compound; space group; theory; result
Cu9S5; R-3m; r²SCAN; "imaginary part of the dielectric constant due to interband transitions at 0.5 eV 16; imaginary part of the dielectric constant due to interband transitions at 0.75 eV 3.7; imaginary part of the dielectric constant due to interband transitions at 1 eV 2.3; imaginary part of the dielectric constant due to interband transitions at 1.25 eV 1.5; imaginary part of the dielectric constant due to interband transitions at 1.5 eV 0.61; imaginary part of the dielectric constant due to interband transitions at 2 eV 5.3"
Ti2ON; P4/mmm; r²SCAN; "imaginary part of the dielectric constant due to interband transitions at 0.5 eV 110; imaginary part of the dielectric constant due to interband transitions at 0.75 eV 39; imaginary part of the dielectric constant due to interband transitions at 1 eV 21; imaginary part of the dielectric constant due to interband transitions at 1.25 eV 12; imaginary part of the dielectric constant due to interband transitions at 1.5 eV 7.7; imaginary part of the dielectric constant due to interband transitions at 2 eV 3.7"
Pd3BaAsP; Cmcm; r²SCAN; "imaginary part of the dielectric constant due to interband transitions at 0.5 eV 26; imaginary part of the dielectric constant due to interband transitions at 0.75 eV 26; imaginary part of the dielectric constant due to interband transitions at 1 eV 17; imaginary part of the dielectric constant due to interband transitions at 1.25 eV 14; imaginary part of the dielectric constant due to interband transitions at 1.5 eV 12; imaginary part of the dielectric constant due to interband transitions at 2 eV 13"
Sc2Zn3Ga4; Cmce; r²SCAN; "imaginary part of the dielectric constant due to interband transitions at 0.5 eV 91; imaginary part of the dielectric constant due to interband transitions at 0.75 eV 57; imaginary part of the dielectric constant due to interband transitions at 1 eV 45; imaginary part of the dielectric constant due to interband transitions at 1.25 eV 44; imaginary part of the dielectric constant due to interband transitions at 1.5 eV 37; imaginary part of the dielectric constant due to interband transitions at 2 eV 26"
SrAsP2; C2/m; r²SCAN; "imaginary part of the dielectric constant due to interband transitions at 0.5 eV 2.3; imaginary part of the dielectric constant due to interband transitions at 0.75 eV 1.5; imaginary part of the dielectric constant due to interband transitions at 1 eV 1.7; imaginary part of the dielectric constant due to interband transitions at 1.25 eV 3.7; imaginary part of the dielectric constant due to interband transitions at 1.5 eV 5.3; imaginary part of the dielectric constant due to interband transitions at 2 eV 6.3"
Ni2TiHf2; P4/mbm; r²SCAN; "imaginary part of the dielectric constant due to interband transitions at 3 eV 12; imaginary part of the dielectric constant due to interband transitions at 5 eV 9.0"
HfZn2Sn; P4/mmm; r²SCAN; "imaginary part of the dielectric constant due to interband transitions at 3 eV 20; imaginary part of the dielectric constant due to interband transitions at 5 eV 11"
Au3Ag2Pd; Fddd; r²SCAN; "imaginary part of the dielectric constant due to interband transitions at 3 eV 7.8; imaginary part of the dielectric constant due to interband transitions at 5 eV 4.6"
RhCrZr2; P4/mmm; r²SCAN; "imaginary part of the dielectric constant due to interband transitions at 0.5 eV 84; imaginary part of the dielectric constant due to interband transitions at 0.75 eV 68; imaginary part of the dielectric constant due to interband transitions at 1 eV 54; imaginary part of the dielectric constant due to interband transitions at 1.25 eV 39; imaginary part of the dielectric constant due to interband transitions at 1.5 eV 35; imaginary part of the dielectric constant due to interband transitions at 2 eV 23"
ordered CuTe0.5S0.5; R3m; r²SCAN; "imaginary part of the dielectric constant due to interband transitions at 3 eV 2.1; imaginary part of the dielectric constant due to interband transitions at 5 eV 6.9"
ordered SrSn0.5Ge0.5; Amm2; r²SCAN; "imaginary part of the dielectric constant due to interband transitions at 0.5 eV 8.7; imaginary part of the dielectric constant due to interband transitions at 0.75 eV 11; imaginary part of the dielectric constant due to interband transitions at 1 eV 5.6; imaginary part of the dielectric constant due to interband transitions at 1.25 eV 3.5; imaginary part of the dielectric constant due to interband transitions at 1.5 eV 4.9; imaginary part of the dielectric constant due to interband transitions at 2 eV 13"
SnGaY2Ge; Pmmn; r²SCAN; "imaginary part of the dielectric constant due to interband transitions at 3 eV 15; imaginary part of the dielectric constant due to interband transitions at 5 eV 9.4"